Simulation summary

With SevenNet-l3i5 (machine-learned potential), we obtain for the (11-20) surface of InGaZnO4 (R3m) (6.7 Å film) a surface energy γ of 0.93 J/m^2.

With DFT-PBE, we obtain for an indium substitutional on germanium (In_Ge) in Ba1 Ge1 Ti1 (P4/nmm, #129) (biaxial ε_∥ = -1.6% on (001), 12.5% In) a density of states within about 0.4 eV of the Fermi energy of 1.266 states/eV per atom.

Calculations on Cd5 S4 Se1(1 0 0) (Imm2, #44) (film thickness 6.2 Å) with DFT-r2SCAN yield a valence band maximum below the vacuum level of 6.04 eV.

Calculations on Ta3NbSe8 (P-6m2) with PBE+rVV10L yield a density of states within about 0.4 eV of the Fermi energy of 0.544 states/eV per atom.

Calculations on a two-dimensional structure of Mo1 Se1 Te1 (R3m, #160) (1-layer-thick film) with PBE+D3(BJ) yield a cleavage energy of 0.59 J/m^2.

Calculations on N2 O2 W1 Zr1 (Pc, #7) with PET-MAD-S 1.6 (machine-learned potential) yield a VRH shear modulus G of 93.95 GPa and a VRH-averaged elastic modulus E of 241.0 GPa.

With DFT-r2SCAN, we obtain for TiO2 (anatase) a bulk modulus B of 199 GPa. In the lab, TiO2 (I41/amd) shows a bulk modulus of 190 GPa (anatase, 298 K, isothermal).

Calculations on Ga substituting for Nb in TaNbSe2Te2 (P-6m2) (1 in 4) with SevenNet-0 (machine-learned potential) (remark: doubtful: it includes the strain energy of another functional's geometry) yield a substitution energy of 2.28 eV.

With DFT-r2SCAN, we obtain for Al1 Ga2 N6 Sc3 (Cm, #8) a calculated band gap of 3.19 eV.

Calculations on a two-dimensional structure of In1 S3 Sb3 Se3 with HSEsol yield a calculated band gap of 1.15 eV.

With DFT-PBEsol, we obtain for a neutral nitrogen self-interstitial (N_i) in Mo1 N2 V1 (P-6m2, #187) (32 atoms per supercell) a density of states within about 0.4 eV of the Fermi energy of 0.471 states/eV per atom.

With HSE06@PBE, we obtain for a two-dimensional structure of In2 S1 Se1 (R3m, #160) (2-layer slab) a calculated direct gap E_g,dir of 1.855 eV.

Calculations on an indium substitutional on germanium (In_Ge) (site 3 of 5) in Ge5 Si1 (P-3m1, #164) (doped with 10% indium) with SCAN (remark: doubtful) yield a total magnetic moment per cell of 0.333 Bohr magnetons and a maximum local spin moment of 0.067 Bohr magnetons.

Calculations on the (001) surface of ZrNb2CN2 (I4/mmm) (13.3 Å film) with DFT-PBEsol yield a surface energy γ of 1.27 J/m^2.

Calculations on neutral antisite platinum on the aluminum sublattice (Pt_Al) (next to 6 Al, 3 Cu and 1 Pt) in Al6 Cu1 Pt2 (P-3m1, #164) (36 atoms per supercell) with DFT-PBEsol yield a density of states within about 0.4 eV of the Fermi energy of 0.361 states/eV per atom.

With DFT (LDA), we obtain for C1 W1 Zr1 (P3m1, #156) a density of states within about 0.4 eV of the Fermi energy of 0.597 states/eV per atom.